With HSE06, on the structure from r2SCAN, of the electrons alone, at long wavelengths, we obtain for Gd3In5O12 (Ia-3d) an optical birefringence from the HSE06 hybrid functional of 0.000 and a HSE06 refractive index of 1.996.
Calculations on WMn3B4 (Pm) with r2SCAN yield an incompressibility of 257 GPa.
With r2SCAN, we obtain for LuGaO3 (P63cm) a mass per unit volume of 8.23 g/cm^3, an energy above the convex hull of competing phases of 12 meV atom⁻¹ and a cohesive energy per atom of 6.13 eV per atom. Measurements on LuGaO3 (phase not stated) find a density of 8.8 g/cm³.
Calculations on CuCrHfSe4 (Imma) with r2SCAN yield a net magnetization of 0.0 Bohr magnetons per atom.